β-Ga2O3 (space group C2/m), Re dopant on a Ga site (Re(Ga)), 4-coordinate Ga site, mean Ga–O bond length 1.84 Å, spin-only moments 0 μB (charge +4) and 1 μB (charge +3), charge +3 in a higher-lying local minimum by r2SCAN (remark: the host also self-traps holes; such energies were too low in their lab check) => vertical photoionization energy (hole release from charge +4) 1.81 eV
hydroxylated (-111) surface of monoclinic ZrO2 with 4.5 bridging OH groups per nm², surface Zr atom (bonded to 6 O, and to N of the adsorbate; 1.4 Å below the adsorbate-free surface's top heavy atom; one of 2 alike) beside intact adsorbed Zr(NEtMe)4, coverage 0.75 × 10¹⁴ cm⁻² by PBEsol ΔSCF on r2SCAN+rVV10 geometries (remark: its lab check passed, but had no case like this; a bond of the surface opens; less sure for a transition metal in a compound) => core-level Zr 3d5/2 binding-energy shift (relative to the substrate's own line) -0.09 eV
a Si vacancy near the interface of SiO2 on 4H-SiC(1-100), 2.1 Å into the 4H-SiC from interface 2, at a site bonded to 4 C by HSE06 (remark: one site in one model; the defect moves or rebonds away from this site; includes a wider rearrangement of the stack; this method missed its lab check) => transition level above valence band of amorphous SiO2 (+1/0) 4.98 eV, transition level below conduction band of amorphous SiO2 (+1/0) 2.49 eV, transition level above valence band of 4H-SiC (0/-2) 2.98 eV, transition level below conduction band of 4H-SiC (0/-2) 0.15 eV, transition level above valence band of amorphous SiO2 (0/-2) 5.48 eV, transition level below conduction band of amorphous SiO2 (0/-2) 1.99 eV
wurtzite AlN (space group P63mc), Sc on Al's site next to Si on Al's site, in its lowest form at each charge by HSE06 (remark: not checked against measurements) => change in formation energy at a hydrostatic volume change of -1.5% (charge -1, Fermi level at the valence band top) 166 meV, change in formation energy at a hydrostatic volume change of +1.5% (charge -1, Fermi level at the valence band top) -175 meV, change in formation energy at -2% biaxial strain in the (001) plane (charge -1, Fermi level at the valence band top) 418 meV, change in formation energy at +2% biaxial strain in the (001) plane (charge -1, Fermi level at the valence band top) -602 meV, change in formation energy at -1% strain under uniaxial stress along [100] in the most favourable orientation (charge -1, Fermi level at the valence band top) 64 meV, change in formation energy at +1% strain under uniaxial stress along [100] in the most favourable orientation (charge -1, Fermi level at the valence band top) -122 meV
excess nitrogen atom in a-W36Si14N50, no ZPVE, mean of per-cell values by PBEsol on rescaled r2SCAN geometries (remark: not checked against measurements; an unconverged hop may be higher; one hop may have a higher saddle; leaves out a cell with no converged saddle; exchange with the host's own atoms wasn't searched, and may be easier; for H in metallic glasses such barriers are mostly above the measured ones; a learned potential made the glass) => activation energy of permeation (per atom, from N2 gas) 1.75 eV, activation energy of diffusion 3.40 eV
m-phase ZrO2 (P21/c) containing germanium at 6.25% and tin at 6.25% of all cations, zero external stress, random alloy modelled by one Zr28Ge2Sn2O64 SQS by r2SCAN+rVV10 => mean Born effective charge of Ge 4.41 e, mean Born effective charge of Zr 5.27 e, mean Born effective charge of Sn 4.58 e, mean Born effective charge of O -2.58 e
t-HfO2, Mg dopant on a Hf site (Mg(Hf)), chemical potentials referenced to the elemental phases by HSE06 (remark: a hybrid suits this metal reservoir poorly; not checked against measurements) => formation energy with Fermi level at valence band top (charge +2) 3.53 eV
MgO (space group Fm-3m), N on O's site next to N on O's site, charge +3, spin 1/2, about C2v symmetry, nucleus: O with 6 Mg at 2.08 to 2.20 Å, 3.03 Å from the atom with the most spin, mean of 4 alike by PBEsol on HSE06 geometries => isotropic ¹⁷O hyperfine coupling a -4.29 MHz, axial ¹⁷O hyperfine coupling b (A∥ = a + 2b) -1.87 MHz, quadrupole coupling eQVzz/h of ¹⁷O 0.63 MHz, net spin on the atom (in its Voronoi cell) 0.010 electrons